Computed values

[VO(OH)₃(H₂O)]- in aqueous media, distorted trigonal bipyramidal, doublet / B3LYP-D4/C-PCM with no outer waters / vanadium–oxo bond distance: 1.633 angstrom / minimum V–OH bond distance: 1.906 angstrom / greatest vanadium–oxygen distance to coordinated OH⁻: 1.917 angstrom / V–OH2 bond length: 2.188 angstrom
scission of surface-bound CH₃C(CH₂)CHC(CH₂)(CH₃)O into surface-bound CH₃C(CH)CH₂ and CH₃C(CH₂)O on Ru(101̄5) / harmonic transition-state theory on optB88-vdW//rev-vdW-DF2 (remark: the same calculation in rev-vdW-DF2 missed its lab check on barriers) / log10(kf/s⁻¹) at 200 °C: 5.4 / log10(kf/s⁻¹) at 300 °C: 6.8 / log10(kf/s⁻¹) at 400 °C: 7.7 / log10 of the backward rate constant in site⁻¹ s⁻¹ at 300 °C and unit coverages: -1.0
gas-phase dissociative electron attachment e⁻ + AlF3(NCMe) → AlF3⁻ + MeCN, NCMe: acetonitrile / ωB97M-V//ωB97X-D3(BJ) (remark: not checked against measurements) / 0 K thermochemical threshold energy: 0.50 eV
amorphous InGaZnO_x (In/Ga/Zn molar ratio 2/1/3), O atom (neighbours Zn at 2.01 Å (which has 4 O), Zn at 2.04 Å (5 O), In at 2.12 Å (5 O), In at 2.15 Å (5 O); 2.12 Å from the defect) at an O vacancy (charge +2; the missing O was bonded to 1 In, 1 Ga and 2 Zn; nearest metals Zn at 1.8 Å, In at 2.1 Å, Zn at 2.5 Å, Ga at 2.7 Å and Zn at 3.1 Å) / HSE06 ΔSCF on r2SCAN geometries (remark: not checked against measurements; a learned potential made the glass; includes a lasting rearrangement of the glass; without the cell's charged background, about 0.2 eV higher per unit of positive charge) / EB(O 1s) − ⟨EB(O 1s, defect-free film)⟩: 0.27 eV
aqueous cleavage of the Si-F bond of Si(OSiH3)3-F (a cluster model of fluorinated SiO2) by OH⁻, 3 additional explicit H₂O, etchant at 1 mol L⁻¹, associative reaction path / ωB97M-V/SMD//B3LYP-D4 (remark: this method missed its lab check; no saddle was found, so a constrained structure stands in for it) / Gibbs free energy change at 25 °C from the separated reactants to transition state 1 (Si-O bond-forming step): 42.8 kJ mol⁻¹
SiClI₂* → SiI₂* + Cl* on C49 TiSi₂(021) (Si-terminated, a < c < b setting) / RPBE//rev-vdW-DF2 (remark: the surface itself rearranges; an adsorbate has partly split; the barrier may be far too high, as the path may not begin at the reactant's lowest pose) / energy barrier for the surface reaction from the adsorbed initial state: 0.37 eV
reaction Mo((CH3)3CNH)(NH2)* → Mo((CH3)3CNH)(NH)* + H* on Mo/N-terminated β-Mo2N(001) / harmonic transition-state theory on optB88-vdW//rev-vdW-DF2 (remark: the same calculation in rev-vdW-DF2 missed its lab check on barriers) / log10 of the backward rate constant in site⁻¹ s⁻¹ at 300 °C and unit coverages: 1.7
RuSi (No. 221), free-standing [100] nanowire (d = 0.47 nm), periodic Ru₂Si₂ cell of 4 atoms, current parallel to the wire, at 300 K / DFT-r2SCAN (remark: not checked against measurements) / ballistic Landauer conductance at μ − EF = -0.2 eV: 2.93 G₀ / ballistic Landauer conductance at μ − EF = -0.1 eV: 2.26 G₀ / ballistic Landauer conductance at μ − EF = +0.1 eV: 2.97 G₀ / ballistic Landauer conductance at μ − EF = +0.2 eV: 3.34 G₀
a shorted capacitor of polar (Pca21) HfO2 (001) between W(110) electrodes, 6 cation planes thick, bcc W strained to fit the film, abrupt single-domain model, polarization counted from cubic fluorite / LDA on r2SCAN+rVV10 geometries (remark: the same calculation in HSE06 missed its lab check; the film is so thin that its interfaces distort its middle) / n-type Schottky barrier with polarisation pointing away from the interface: 1.55 eV / n-type SBH (polarization into the interface): 1.78 eV / Schottky barrier for holes ΦBp (P away from the contact): 2.80 eV / p-type SBH (polarization into the interface): 2.57 eV
OH-terminated α-cristobalite SiO₂(101), 4.9 single SiOH/nm², reaction O-H* + SiHCl3 → O-SiHCl2* + HCl (first ligand exchange), A = 1.63 nm² per surface cell / transition-state theory on rev-vdW-DF2//r2SCAN+rVV10 (remark: r2SCAN+rVV10 missed its lab check on barriers) / log rate (base 10, s⁻¹ per free site) with the gas at 1 Torr as the initial state, at 100 °C: -5.7 / log rate (base 10, s⁻¹ per free site) with the gas at 1 Torr as the initial state, at 200 °C: -4.4 / log rate (base 10, s⁻¹ per free site) with the gas at 1 Torr as the initial state, at 300 °C: -3.5 / log rate (base 10, s⁻¹ per free site) with the gas at 1 Torr as the initial state, at 400 °C: -2.9 / log10(k/s⁻¹) from the adsorbed state at 100 °C: 1.1 / log10(k/s⁻¹) from the adsorbed state at 200 °C: 3.3
wurtzite CdSe (P63mc), Sb on Se's site / DFT-HSE06 (remark: spin-orbit coupling matters here, and is left out; not checked against measurements) / trap level Et − Ev (+3/0): 0.31 eV / trap depth Ec − Et (+3/0): 1.28 eV / trap level Et − Ev (0/−1): 0.91 eV / trap depth Ec − Et (0/−1): 0.67 eV
gas-phase reaction W(OMe)6 + H2O → W(OH)(OMe)5 + MeOH / r2SCAN-D4//PBE0-D3(BJ) (remark: not checked against measurements) / heat of reaction at 298 K (ΔH, negative if exothermic): 14.4 kJ mol⁻¹
Ga atom dissolved interstitially in amorphous AlN, charge state 0, averaged over the lowest-energy site in each cell / HSE06 on r2SCAN geometries (remark: not checked against measurements; a learned potential made the glass; charge or spin leaves the guest in some cells) / incorporation energy relative to an isolated Ga atom: -0.66 eV
BN (No. 216), C-for-B substitution, q = -1, C displaced from the lattice site after relaxation / PBEsol (partly with r2SCAN force constants) + T-matrix (remark: not checked against measurements; the defect's scattering is probably a little low; a weak resonance can come from the cell's size) / resonance frequency for phonon scattering: 9.3 THz
AlN(10-10), with one OH on each top Al and one H on each top N, after replacing 2.2 OH per nm² by F, reaction OH(surface) + HF(g) → F(surface) + H2O(g), surface area of 0.93 nm² per cell / rev-vdW-DF2//r2SCAN+rVV10 (remark: not checked against measurements; the starting surface has a lower form) / coverage-averaged reaction energy, 0 → this coverage: -0.42 eV / mean energy change of the reaction on going from 1.1 nm⁻² to this coverage: -0.44 eV
Nb (No. 229), vacancy-mediated Si diffusion, substitutional on the Nb site, paired with V_Nb / DFT-r2SCAN / QTAIM charge of Si in the ground-state configuration: -1.30 e / μ(Si) in the lowest-energy state: 0.0 Bohr magnetons / defect relaxation volume in the ground state: -14.5 Å³ / shortest Si-Nb distance in the lowest-energy state: 2.78 angstrom